Computed values

ordered Si0.5Sn0.5 [Cm], -1.5% biaxial strain in the (001) plane, other dimensions held; r²SCAN; strain energy: 6.126 meV/atom; mean in-plane stress (negative in compression): -2.263 GPa
ordered CuGa0.5Al0.5O2 [P-3m1], +1.6% biaxial strain in the (0001) plane, other dimensions held; DFT-LDA; strain energy: 5.761 meV/atom; mean in-plane stress (negative in compression): 5.483 GPa
α-As2Te3 [C2/m], -2.4% biaxial strain in the (100) plane, other dimensions held; r²SCAN+D3(BJ); strain energy: 10.76 meV/atom; mean in-plane stress (negative in compression): -2.593 GPa
TaP (tantalum phosphide) [I41md], -2% uniaxial strain along [001]; DFT-LDA; strain energy: 4.603 meV/atom; uniaxial stress (+ tensile, − compressive): -4.556 GPa
Mn5Ni intermetallic [Amm2], +2% uniaxial strain along [010]; MEAM (force field); strain energy: 1.880 meV/atom; uniaxial stress (+ tensile, − compressive): 2.373 GPa
Mg4WTe3O16 [C2], -3% biaxial strain in the (001) plane, other dimensions held; r²SCAN (remark: doubtful: two programs disagree under PBEsol); strain energy: 23.61 meV/atom
CrWN2 (chromium tungsten nitride) [Cm], -0.75% biaxial strain in the (001) plane; CHGNet 0.3.0 (machine-learned potential); strain energy: 0.644 meV/atom; mean in-plane stress (negative in compression): -1.340 GPa
Sr2TeSeV4O16 [C2/m], +1% uniaxial strain along [100]; GGA-PBEsol; strain energy: 0.118 meV/atom; uniaxial stress (+ tensile, − compressive): 0.552 GPa
In2Al5As4Sb3 [R3m], -0.75% uniaxial strain along [0001]; r²SCAN; strain energy: 0.527 meV/atom; uniaxial stress (+ tensile, − compressive): -0.829 GPa
C7H8N4S [P21], -3% biaxial strain in the (001) plane, other dimensions held; r²SCAN+D3(BJ); strain energy: 2.031 meV/atom; mean in-plane stress (negative in compression): -1.255 GPa
Hf5RhRu4 intermetallic [P4/mmm], +2% biaxial strain in the (001) plane, other dimensions held; GGA-PBEsol; strain energy: 19.39 meV/atom; mean in-plane stress (negative in compression): 9.257 GPa
FePt3 intermetallic [I4/mmm], +1.5% biaxial strain in the (001) plane, other dimensions held; PET-OMat-S (machine-learned potential); strain energy: 9.037 meV/atom; mean in-plane stress (negative in compression): 6.397 GPa
RhPtNiGa intermetallic [F-43m], +1.5% biaxial strain in the (110) plane; PET-OMat-S (machine-learned potential); strain energy: 5.505 meV/atom; mean in-plane stress (negative in compression): 4.152 GPa
ordered CsSn0.5Ge0.5I3 [R3m], +1% uniaxial strain along [11-20]; GGA-PBEsol; strain energy: 0.256 meV/atom; uniaxial stress (+ tensile, − compressive): 0.201 GPa
AgCu intermetallic [P4/mmm], +1% uniaxial strain along [100]; EAM (force field); strain energy: 0.827 meV/atom; uniaxial stress (+ tensile, − compressive): 1.755 GPa
BiSbO2Se [Cmmm], -0.75% biaxial strain in the (001) plane; r²SCAN; strain energy: 1.327 meV/atom; mean in-plane stress (negative in compression): -1.429 GPa
Ca4Ni4Al intermetallic [C2/m], +0.75% biaxial strain in the (010) plane; SevenNet-0 (machine-learned potential); strain energy: 0.443 meV/atom; mean in-plane stress (negative in compression): 0.458 GPa
15R-ZnS [R3m], +1.5% uniaxial strain along [0001], other dimensions held; Stillinger-Weber (force field); strain energy: 1.421 meV/atom; uniaxial stress (+ tensile, − compressive): 1.496 GPa
Hf2TlC MAX phase, -3% uniaxial strain along [0001]; PET-OMAD-S (machine-learned potential); strain energy: 11.18 meV/atom; uniaxial stress (+ tensile, − compressive): -6.798 GPa
InSb (indium antimonide) [Cmcm], +2% biaxial strain in the (100) plane; PET-OMat-S (machine-learned potential); strain energy: 5.945 meV/atom; mean in-plane stress (negative in compression): 1.494 GPa
AgCdGaTe2Se [Cc], -3% biaxial strain in the (100) plane; r²SCAN; strain energy: 14.35 meV/atom; mean in-plane stress (negative in compression): -2.481 GPa
Ga2Al4AsBi5 [P3m1], +2% biaxial strain in the (11-20) plane; MACE-MPA-0 (machine-learned potential); strain energy: 5.598 meV/atom; mean in-plane stress (negative in compression): 1.392 GPa
Mg3P2 (magnesium phosphide) [C2/m], -2.4% biaxial strain in the (001) plane, other dimensions held; GGA-PBEsol; strain energy: 11.11 meV/atom; mean in-plane stress (negative in compression): -3.914 GPa
Fe4TiSi3 (iron titanium silicide) [P4/mmm], -2% biaxial strain in the (001) plane; MACE-MPA-0 (machine-learned potential); strain energy: 12.98 meV/atom; mean in-plane stress (negative in compression): -9.706 GPa